First-principles data

## GeSi2 in I41/amd, (110) surface, 12.4 Å film, hydrogen-capped
HSE12s results
calculated smallest valence-to-conduction band gap at the same k-point: 1.657 eV